First-principles data

tetragonal Li2SnGeS4 [I-42m, No. 121]; r2SCAN+rVV10; hole effective mass in the heaviest direction: 0.85 m_e; splitting between the top two valence bands at the VBM: 0.48 eV; minimum energy separation to the next conduction band for states near the CBM: 0.36 eV; smallest separation ΔE_min to the next band for near-edge hole states: 0.34 eV
orthorhombic AuTe2Br [Cmcm, No. 63]; rev-vdW-DF2; formation energy: -0.20 eV atom⁻¹